First-principles data

## rhombohedral Sb (R-3m), Cu substituting for Sb, 1 in 32
GGA-PBEsol results
energy of substitution: 1.11 eV

## CaCr$_{2}$HfO$_{6}$ (R3)
HSE results
calculated largest energy gap near the Fermi level: 4.489 eV
calculated HOMO-LUMO energy gap ΔE$_{HL}$: 4.489 eV
maximum local spin moment: 2.579 μ_B

## CrGeO4 (I41md), (110) surface, 8.8 Å film
r²SCAN+rVV10 results
calculated energy band gap: 0.00 eV

## Zr$_{3}$NbAl$_{12}$ (P4mm)
r²SCAN+D3(BJ)-ATM results
density of states within about 0.4 eV of the Fermi energy: 0.285 states/eV per atom

## BaNbRhAs$_{2}$ (I-4m2)
HSE results
remark: doubtful: it includes the strain energy of another functional's geometry
ΔE$_{f}$: -0.96 eV atom⁻¹

## Ni$_{2}$Ge (P6$_{3}$/mmc)
HSEsol results
remark: doubtful: the cells may be in different spin or electronic states, so their differences needn't come from the stated change
density of states within about 0.4 eV of the Fermi energy: 0.376 states/eV per atom

## 6R-TaSe2 (R3m)
DFT-LDA results
density of states within about 0.4 eV of the Fermi energy: 0.564 states/eV per atom

## AuCuAl2Te4 (C2)
CAM-B3LYP results
calculated energy band gap: 4.30 eV

## Ba$_{3}$LaAg$_{4}$ (P4/mmm), neutral Ba$_{La}$, simulation box of 32 atoms
r²SCAN+rVV10 results
density of states within about 0.4 eV of the Fermi energy: 0.798 states/eV per atom

## MgAg$_{2}$SiTe$_{4}$ (I-42m)
optB88-vdW results
ΔE$_{f}$: -0.17 eV atom⁻¹

## NiAg2Al4 (I4mm)
HSE results
remark: doubtful: it includes the strain energy of another functional's geometry
ΔE$_{f}$: -0.17 eV atom⁻¹

## IrB$_{3}$ (P6$_{3}$/mmc), neutral V$_{B}$ (4-fold site), in the iridium-rich limit, using a cell of 32 atoms
optB88-vdW results
remark: doubtful: it includes the strain energy of another functional's geometry
energy of formation: 0.09 eV